Computed values

[DD-r2SCAN] wurtzite AlN (P63mc), Hf on Al's site next to Y on Al's site, in its lowest form at each charge (remark: not checked against measurements): relaxation volume in charge state +1 with the Fermi level at the valence band maximum = 20.3 Å^3, defect relaxation volume in charge state +1 at EF = E_CBM = 27.3 Å^3, dE_f/dε_∥ ((001) biaxial strain, tension positive, charge state +1, EF = E_VBM) = -435 meV/%, minimum ∂E_form/∂ε over orientations, uniaxial tension along [100] with lateral relaxation, charge state +1, Fermi level at Ev = -157 meV/%, maximum strain derivative of the defect formation energy over orientations, uniaxial tension along [100], charge state +1, Fermi level at the VBM = -154 meV/%
[PBEsol ΔSCF on r2SCAN+rVV10 geometries] pristine GaN (101̄0) facet, Ga atom (in CH3Ga; bonded to C, and to 2 N and Ga of the surface) of reacted GaMe3 (split into CH3Ga (on Ga and N) and 2 × CH3 (on Ga)), θ = 1.01 nm⁻² (remark: not checked against measurements; other products may be lower): Ga 2p3/2 CLS (ref. Ga bound to 3 C in GaMe3 gas) = -0.11 eV
[r2SCAN with HSE06 band edges] Zn2SnO4 (P4122), Ni on Sn's site, with the pure elements as reservoirs (remark: not checked against measurements): E_form (EF at midgap) = 3.09 eV, q minimizing the formation energy E_f(q) at EF = Eg/2 above the VBM = 0.00 e
[HSE06 hybrid DFT] 4H-carborundum, C–Mg complex (Cᵢ–Mg_Si), Si k-site, spin moment 0 μB at q = +2, 1 μB at q = +1, not the ground-state structure at q = +2 but a metastable one (remark: it has rearranged away from the named sites; the same atoms are lower as another defect; such energies were too low in their lab check): Eem^vert (e⁻ capture, initial q = +2) = 2.25 eV, vertical absorption energy for exciting a valence band electron to the defect at charge +2 = 0.89 eV
[RPBE//r2SCAN+rVV10] hydroxylated hexagonal La2O3(0001), with 10.0 OH per nm², reaction OH* + AcOH → OAc* + H2O (surface group's replacement), 1.20 nm² cell (remark: not checked against measurements; no saddle was found; the product isn't quite the equation's): overall energy barrier including desorption (largest rise from any state to a later one) = 0.14 eV
[DFT (PBEsol)] 5-atom ruthenium nucleus on the surface of monolayer MoTe₂, most favorable adsorption geometry found, cluster unreacted with the surface (remark: the same calculation in r2SCAN+rVV10 missed its lab check; rests on an intact structure that is metastable against reacting with the surface): E_form per atom (vs. bulk metal) = 2.82 eV, binding energy per atom relative to free atoms (positive = bound) = 4.95 eV, dissociation energy into adsorbed 3-atom and 2-atom clusters = 3.85 eV
[HSE06 on r2SCAN geometries] amorphous In-Zn-O with In:Zn = 1:2, O atom (bonded to 4 Zn at 1.92 to 2.07 Å), quenched sample no. 5, free of defects (remark: such values missed their lab check; a learned potential made the glass): ¹⁷O NMR quadrupolar coupling parameter C_Q = -1.56 MHz
[PBEsol (partly with r2SCAN force constants) + T-matrix and Boltzmann transport] cubic diamond (carbon), Li at an interstitial site, 1 × 10²⁰ cm⁻³ neutral defects, each with 1 unpaired spin (remark: the same calculation in r2SCAN missed its lab check; leaves out scattering by the defect's spin or reorientation; from a small supercell, whose images affect the defect strongly): kL (T = 200 K) = 2130 W/mK, kL (T = 400 K) = 689 W/mK, kL (T = 600 K) = 509 W/mK
[DD-PBE0 on HSE06 geometries] hafnium dioxide (No. 29), La-for-Hf substitution, charge 0, spin 1/2, about C1 symmetry, nucleus: Hf with 7 O at 2.02 to 2.25 Å, 2.1 Å from the atom with the most spin, mean of 2 alike (remark: a lower, rearranged state exists; the electron may be partly the host's own): Voronoi spin population of the atom = -0.011 electrons
[ωB97M-V/SMD//B3LYP-D4] first intermediate in the aqueous cleavage of the Si-Ge bond of Si(OH)2-Ge on an edge of a ten-atom cage cut from silicon and capped with H, as on a (100) face, with Si elsewhere (a cluster model of SiGe) by water, 3 further explicit waters, in pure water, associative path; at this point: adduct: Si-Ge WBO (bond to leaving group) = 0.72, central Si atomic charge (IAO) = 1.26 e, IAO partial charge of the leaving germanium atom = -0.28 e
[LAK on r2SCAN geometries] amorphous In-Ga-O with In:Ga = 3:1, Ga atom (neighbours O at 1.82, 1.85 and 1.86 Å; H at 1.56 Å; nearest metal Ga at 3.02 Å; 1.56 Å from the defect) at an O vacancy holding one H (charge +1; as H on metal; the missing O was bonded to 2 In and 2 Ga; nearest metals Ga at 1.9 Å, In at 2.3 Å, Ga at 2.4 Å, In at 2.5 Å and Ga at 3.4 Å) (remark: such values missed their lab check; a learned potential made the glass; the structure isn't a minimum in HSE06; includes a lasting rearrangement of the glass): ⁷¹Ga quadrupole coupling C_Q (eQV_zz/h) = 17.3 MHz, electric field gradient asymmetry parameter = 0.78
[PBEsol ΔSCF on r2SCAN geometries] amorphous SiO2 between Ru(0001) electrodes with 1.1 more O per nm², O atom (bonded to 1 Nb at 1.98 Å and 3 Ru at 2.14 to 2.20 Å; bonded to the added Nb; 1.5 Å outside the electrode's outer plane) at Nb on Si's site (2.5 Å into the amorphous SiO2 from the electrode's outer plane) in a stack (remark: atoms' shifts narrowly missed their lab check; one small model of the interface): O 1s core-level shift relative to the same atom in the defect-free structure = 0.08 eV, initial-state O 1s binding energy shift relative to the same atom in the defect-free structure = 0.74 eV, ΔEB^final(O 1s), screening term only, vs. the same atom without the defect = -0.66 eV
[HSE06 hybrid DFT] oxygen vacancy (V_O) in amorphous gallium zinc oxide with Ga:Zn = 5:1, 6-site average, 2 Ga + 1 Zn around O (remark: a learned potential made the glass; not checked against measurements): smallest single-jump barrier for the vacancy to move, charge +2 = 0.77 eV
[rev-vdW-DF2] reaction Ru(tmm)(CO)3* → Ru(tmm)(CO)2* + CO* on Al-terminated RuAl(100) precovered with 16.1 H per nm², 1.61 nm² cell, tmm: trimethylenemethane: Ru-C separation at the saddle point for the dissociating bond = 2.66 Å, absolute value of the transition-state imaginary frequency, frozen slab = 55 1/cm, q_Bader(ads) at the TS = -2.98 e, ΔE_ZPE‡ for the forward reaction = -0.10 eV
[transition-state theory on RPBE] single Ti adatom at an A step (with a square microfacet) of Co(0001) (remark: the same calculation in r2SCAN+rVV10 missed its lab check on barriers; only a scale, as the barrier is under 3 kT): per-path rate constant for adatom hopping on the terrace at 400 °C = 1.7e+11 s⁻¹
[r2SCAN meta-GGA] diffusion of the interstitial C along the coherent interface of C54 TiSi2(001) with O-terminated α-quartz SiO2(0001), interface built from 1 and 1 surface cells respectively, rotated 0.1° relative to each other, SiO₂ strain components -2.9% and -3.4%, shortest cell edge a and longest c (remark: this method missed its lab check; an idealized interface): ΔE_seg (reference: same defect in bulk TiSi₂, negative = segregation favored) = -1.95 eV
[binary-encounter-Bethe (BEB) theory on G0W0 levels//ωB97X-D3(BJ)] gaseous AsMe2(OtBu), name: (tert-butoxy)dimethylarsine (remark: not checked against measurements): peak position of the electron-impact ionization cross section = 72 eV
[HSE06 on r2SCAN geometries] amorphous 1:3:6 indium-gallium-zinc oxide, Zn atom (bonded to 3 O; 3.41 Å from the defect) at an O vacancy (charge +2; the missing O was bonded to 1 In and 3 Zn; nearest metals Zn at 2.0 Å, Zn at 2.0 Å, In at 2.4 Å, Zn at 2.5 Å and Zn at 2.9 Å) (remark: such values missed their lab check; a learned potential made the glass): ⁶⁷Zn C_Q = 56.8 MHz
[HSE06 hybrid DFT] Ga vacancy holding 2 added H near the Al₂O₃-on-GaN(0001) interface, d = 3.4 Å into GaN, interface 1: Ga-polar GaN(0001)/Al₂O₃ (remark: one site in one model): net spin moment, q = +5 = 0.00 μ_B
[r2SCAN+rVV10] bare W(110), band of the W-O stretch of O bonded to Mo and three W (mixed with the Mo-O stretch of O bonded to Mo and three W; the 2nd highest in wavenumber of 3 such; 2 modes per cell) at the reacting site after the step MoO2Cl* → MoO2* + Cl* (earlier: MoO2Cl2 dissociates at its bond to Cl), 1.1 nm² cell (remark: such values missed their lab check in r2SCAN+rVV10; other bonds also changed, which the equation doesn't show; the product may have lower forms): harmonic band position averaged over modes with intensities as weights = 398 1/cm
[PBE0-D3(BJ)//ωB97X-D3(BJ)] intermediate in the oxidative addition reaction RhCl(PF₃) + SiHCl₃ → RhH(SiCl₃)Cl(PF₃) in the gas phase, spin triplet, original bonds retained alongside the new ones (remark: not checked against measurements): H(298 K) − ΣH(free reactants, 298 K) = -53.4 kJ/mol
[ωB97M-V/SMD//B3LYP-D4] intermediate in the aqueous cleavage of the Si-H bond of Si(SiH3)3-H (a cluster model of silicon) by F⁻, 6 further explicit waters, etchant at 1 mol/L, associative path; at this point: adduct: Si-H WBO (bond to leaving group) = 0.90, central Si atomic charge (IAO) = 0.34 e, IAO partial charge of the leaving hydrogen atom = -0.15 e, Wiberg bond index of the newly formed Si–F bond = 0.27
[PBEsol on rescaled r2SCAN geometries] tungsten monocarbide (No. 187), freestanding 0.71 nm (0001) film, 5 atomic layers thick, W-terminated top and bottom, top side covered with 6.8 ordered Cl adatoms per nm², current in the [112̄0] direction at 300 K (remark: not checked against measurements; the adsorbed atoms are so close that they probably repel and overlap): ballistic conductance per unit width G/W = 5.42 G₀/nm, ballistic conductance normalised to cross-sectional area = 0.594 ×10¹⁵ S/m², ballistic conductance per unit area relative to bulk = 1.96, bulk-normalized conductivity (CRTA, same τ as bulk) = 1.33, ballistic conductance relative to the clean film along the same crystal direction = 0.941
[PBEsol on r2SCAN geometries] platinum (No. 225), Rh_Pt at the (111) intrinsic stacking fault (remark: not checked against measurements; this method finds another magnetic state): E_seg at the site nearest the fault plane, negative for binding = 0.020 eV, minimum segregation energy among sites near the fault, negative if attractive = -0.015 eV
[RPBE//rev-vdW-DF2] CH₂OH* → HCHO* + H* step on Al-terminated D0₂₃-ZrAl₃(110) (remark: not checked against measurements): surface reaction energy ΔE, each adsorbate in its own cell = -0.32 eV
[r2SCAN meta-GGA] amorphous In-Ga-O with In:Ga = 2:1, Ga atom (bonded to 6 O; 3.42 Å from the defect) at an O vacancy (charge 0; the missing O was bonded to 2 In and 2 Ga; nearest metals Ga at 1.6 Å, Ga at 1.7 Å, In at 2.6 Å, In at 2.8 Å and Ga at 3.4 Å) (remark: such values missed their lab check; a learned potential made the glass; includes a lasting rearrangement of the glass): ⁷¹Ga quadrupole coupling C_Q (eQV_zz/h) = 6.9 MHz, electric field gradient asymmetry parameter = 0.85
[rev-vdW-DF2] reaction Al(C2H5)3* → Al(C2H5)2* + C2H5* on Al/Sc-terminated Al3Sc(111) precovered with 2.5 (MeCp) per nm², lateral cell area: 2.03 nm² (remark: the layer rearranges into a higher form than its reference, and a lower one may exist; may include a further rebuilding of the surface): Al-C separation at the saddle point for the dissociating bond = 2.50 Å, absolute value of the transition-state imaginary frequency, frozen slab = 71 1/cm, q_Bader(ads) at the TS = -0.80 e, ΔE_ZPE‡ for the forward reaction = 0.01 eV
[harmonic transition-state theory on rev-vdW-DF2] surface reaction HCl(a) → Cl(a) + H(a) over Si-terminated IrSi(011) (cell axes b < a < c) precovered by P at 10.2 per nm², lateral cell area: 1.57 nm² (remark: this method missed its lab check on clean surfaces' barriers; the surface itself rearranges; the layer rearranges into a higher form than its reference, and a lower one may exist; an adsorbed state may be short-lived): log₁₀(k_−1/s⁻¹), reverse step, per site with θ = 1 for each reacting adsorbate, T = 300 °C = 7.5
[PBEsol on r2SCAN+rVV10 geometries] a shorted capacitor of polar (Pca21) HfO2 (001) between Co-ended CoSi2(001) electrodes, 8 cation planes thick, fluorite-type CoSi2 strained to fit the film, abrupt single-domain model, polarization counted from cubic fluorite (remark: not checked against measurements; the electrode is strained by up to 5.6%): through-thickness electric field in the film (positive along P, negative against it) = 8.7 MV/cm
[LC-ωPBE-D3(BJ)/SMD//B3LYP-D4] SiF₃–OSiH₃ + H₃O⁺(aq) (Si–O acid hydrolysis, SiO₂ cluster model), explicit solvation by 6 further H2O, 1 mol dm⁻³ etchant, by an associative mechanism (remark: this method missed its lab check; in ωB97M-V/SMD it lies below a neighboring minimum, so is no barrier from that side; probably too high, as the hydronium must stay beside the bond): ΔG(separated reactants → TS2) at 25 °C (H transfer) = 23.5 kJ/mol
[PBE0-D3(BJ)/SMD//B3LYP-D4 with no outer waters and a literature proton hydration energy] the aqueous equilibrium [Ce(C2H6O7P2)(H2O)7]²⁺ ⇌ [Ce(C2H6O7P2)(OH)(H2O)5]⁺ + H2O + H⁺, ligand, in any protonation state: 1-hydroxyethane-1,1-diphosphonate (remark: the same calculation in ωB97M-V/SMD missed its lab check; the method's mean absolute error on like measurements is 4.1 log units): negative base-10 logarithm of the acid dissociation constant at 25 °C = -3.1
[PBEsol on HSE06 geometries] monoclinic ZrO2 (P21/c), C on O's site next to Ga on Zr's site, charge +2, spin 1/2, on the O site with 3 Zr at a mean 2.09 Å, about C1 symmetry, nucleus: Zr with 7 O at 2.05 to 2.30 Å, 3.47 Å from the atom with the most spin: quadrupolar coupling constant of ⁹¹Zr = -43.7 MHz, Voronoi spin population of the atom = 0.014 electrons